First-principles data

According to PBEsol, ordered Ge0.25Si0.75O2 in P3 (at 3 gigapascals) has a calculated lowest direct band-gap energy E_dir of 4.897 eV. According to r2SCAN0, B3Al2Sb5 in I-4m2 (ε_biax = +1% in the (001) plane) has a calculated lowest direct band-gap energy E_dir of 1.396 eV.